DFT results

At the HSE06 at r²SCAN's lattice level, the (V_O + C_O) complex in m-hafnia (charge +4, at a 4-fold site of O and a 3-fold site of O, C1 symmetry) shows a mean distance from C to 2 O neighbours (for the defect's C) of 1.486 Å.

According to PBEsol at r²SCAN's lattice, C on Si's site next to F on O's site in alpha-quartz SiO2 in P3221 (charge -1, C1 symmetry) has a mean distance from C to 2 O neighbours (for the defect's C) of 1.404 Å and a bond length F-Si (at the defect) of 1.669 Å.